Computed values

crystal	system	theory	remark	result
an O vacancy in a stack of amorphous HfO2 between TiN(001) electrodes with 5.2 more O per nm²	5.6 Å from the electrode's outer plane at interface 2, in the amorphous HfO2, at a site bonded to 3 Hf, 8.6×10¹³ per cm²	r²SCAN	one site in one model; the defect moves or rebonds away from this site; includes another atom's leaving its site; includes a wider rearrangement of the stack; not checked against measurements	formation energy at the electrode's Fermi level (against O2 molecules) 2.04 eV; scavenging energy to move this site's O into the electrode (negative if favourable) (on an inner site of the electrode's N, which is pushed towards the interface or into it) 2.52 eV; energy to move this site's O to the nearer interface (negative if favourable) 0.37 eV
La-for-Zr substitution in a monoclinic ZrO<sub>2</sub>(010) stack with TiN(001) electrodes on both sides and 5.5 extra O per nm²	in the m-ZrO<sub>2</sub> dielectric, 10.8 Å from the terminating plane of the electrode at interface 1, first shell of 7 O, density per area 9.2×10¹³ cm⁻²	r²SCAN	one site in one model; not checked against measurements	formation energy at the electrode's Fermi level (against double hcp La and hcp Zr) 1.58 eV
O_i defect in an MIM stack, Pt(111)/a-ZrO<sub>2</sub>/Pt(111)	interface #1, 1.1 Å from the electrode's outermost atomic layer, 9.9×10¹³/cm²	HSE	one site in one model; run without spin; not checked against measurements	formation energy at the electrode's Fermi level (against O2 molecules) -1.39 eV
interstitial O in a stack of amorphous HfO2 between Ru(0001) electrodes	2.2 Å from the electrode's outer plane at interface 1, 10.5×10¹³ per cm²	r²SCAN	one site in one model; includes a wider rearrangement of the stack; not checked against measurements	formation energy at the electrode's Fermi level (against O2 molecules) -3.65 eV
Al_Hf in the TaN(001)–m-HfO<sub>2</sub>(001)–TaN(001) capacitor stack	3.2 Å from the electrode's outer plane at interface 1, in the monoclinic HfO2, at a site bonded to 1 N + 6 O, 7.5×10¹³ per cm²	GGA-PBEsol	one site in one model; the defect moves or rebonds away from this site; includes another atom's leaving its site; not checked against measurements	formation energy at the electrode's Fermi level (against fcc Al and hcp Hf) 1.59 eV
Si on Zr's site in a stack of orthorhombic Hf0.5Zr0.5O2 between TiN(111) electrodes with 5.6 more O per nm²	3.2 Å from the electrode's outer plane at interface 2, in the orthorhombic Hf0.5Zr0.5O2, at a site bonded to 6 O, 6.3×10¹³ per cm²	GGA-PBEsol	one site in one model; not checked against measurements	formation energy at the electrode's Fermi level (against Si and hcp Zr) 2.34 eV
substitutional La at the Al site in an amorphous Al<sub>2</sub>O<sub>3</sub> stack between TaN(001) electrodes with 4.8 extra O/nm²	interface #2, 8.6 Å from the electrode's outermost atomic layer, in amorphous Al<sub>2</sub>O<sub>3</sub>, CN = 4 (O), 8.0×10¹³/cm²	r²SCAN	one site in one model; the defect moves or rebonds away from this site; includes a wider rearrangement of the stack; not checked against measurements	formation energy at the electrode's Fermi level (against double hcp La and fcc Al) 0.71 eV
Mo(110)/monoclinic HfO<sub>2</sub>(010)/Mo(110) heterostructure with 5.6 added O atoms per nm² and Al replacing one Hf atom	in the m-HfO<sub>2</sub> dielectric, 3.3 Å from the terminating plane of the electrode at interface 1, first shell of 7 O, density per area 9.4×10¹³ cm⁻²	GGA-PBEsol	one site in one model; includes another atom's leaving its site; not checked against measurements	formation energy at the electrode's Fermi level (against fcc Al and hcp Hf) 2.03 eV
Si replacing Hf in the Ti<sub>3</sub>AlC(001) / a-HfO<sub>2</sub> / Ti<sub>3</sub>AlC(001) stack	3.2 Å from the electrode's outer plane at interface 1, in the amorphous HfO2, at a site bonded to 1 Al + 5 O, 7.2×10¹³ per cm²	GGA-PBEsol	one site in one model; not checked against measurements	formation energy at the electrode's Fermi level (against Si and hcp Hf) 3.30 eV
H_O substitution in the Mo(110)/amorphous SiO<sub>2</sub>/Mo(110) sandwich containing 1.8 extra O per nm²	1.1 Å from the outermost atomic plane of the electrode at interface 1, coordinated by 2 Mo and 1 Si, 8.9×10¹³ cm⁻²	HSE	one site in one model; the defect moves or rebonds away from this site; includes a wider rearrangement of the stack; not checked against measurements	formation energy at the electrode's Fermi level (against H2 molecules and O2 molecules) 3.38 eV
C_O substitution in the Ru(0001)/amorphous SiO<sub>2</sub>/Ru(0001) sandwich containing 1.1 extra O per nm²	1.1 Å from the outermost atomic plane of the electrode at interface 1, coordinated by 1 Ru and 1 Si, 10.5×10¹³ cm⁻²	GGA-PBEsol	one site in one model; the defect moves or rebonds away from this site; not checked against measurements	formation energy at the electrode's Fermi level (against graphite and O2 molecules) 3.26 eV
Al on Zr's site in a stack of orthorhombic Hf0.5Zr0.5O2 between W(001) electrodes	8.0 Å from the electrode's outer plane at interface 2, in the orthorhombic Hf0.5Zr0.5O2, at a site bonded to 7 O, 7.5×10¹³ per cm²	HSE	one site in one model; a hybrid's energy for a metal is a doubtful reference; not checked against measurements	formation energy at the electrode's Fermi level (against fcc Al and hcp Zr) 1.88 eV
an O vacancy in a stack of amorphous HfO2 between Pt(111) electrodes	5.2 Å from the electrode's outer plane at interface 2, in the amorphous HfO2, at a site bonded to 4 Hf, 9.9×10¹³ per cm²	HSE	one site in one model; a lone defect's would differ; run without spin; not checked against measurements	formation energy at the electrode's Fermi level (against O2 molecules) 1.38 eV; scavenging energy to move this site's O into the electrode (negative if favourable) (between the electrode's inner atoms) 2.33 eV; energy to move this site's O to the nearer interface (negative if favourable) 0.18 eV
interstitial O in a stack of amorphous Ta2O5 between TiN(001) electrodes	2.2 Å inside the electrode from interface 1, 8.6×10¹³ per cm²	r²SCAN	one site in one model; the defect moves or rebonds away from this site; not checked against measurements	formation energy at the electrode's Fermi level (against O2 molecules) 0.49 eV
interstitial H in a stack of monoclinic HfO2(010) between W(110) electrodes with 5.6 more O per nm²	9.4×10¹³ defects/cm² in monoclinic HfO<sub>2</sub>, 10.4 Å from the electrode's outermost atomic layer at interface 1	LAK	one site in one model; only one void was searched; not checked against measurements	formation energy at the electrode's Fermi level (against H2 molecules) 1.53 eV
O vacancy in an O-enriched stack of amorphous Al<sub>2</sub>O<sub>3</sub> between Mo(110) electrodes, 6.2 extra O per nm²	interface #2, 3.9 Å from the electrode's outermost atomic layer, in amorphous Al<sub>2</sub>O<sub>3</sub>, CN = 3 (Al), 8.9×10¹³/cm²	HSE	one site in one model; includes a wider rearrangement of the stack; not checked against measurements	formation energy at the electrode's Fermi level (against O2 molecules) 5.34 eV; scavenging energy to move this site's O into the electrode (negative if favourable) (between the electrode's inner atoms) 4.65 eV; energy to move this site's O to the nearer interface (negative if favourable) 1.44 eV